DFT results

- ZnS (R3m), neutral S vacancy (site 4 of 4), 32-atom cell, Zn-rich: PET-OMat-S (machine-learned potential) formation energy 2.00 eV
- BiGe₂SbTe₅ (Cm), (010) face, slab thickness = 12.1 Å: GGA-PBEsol surface energy 0.17 J/m²
- S₂TiV, (010)-cut slab, thickness: approx. 12 Å, indexing: ordered cell, substitution: Hf for outermost Ti: rVV10 work function 3.92 eV
- Ta2O5 (Cmmm), (110) surface, 11.1 Å film: GGA-PBE (remark: doubtful: it includes the strain energy of another functional's geometry) surface energy 0.60 J/m²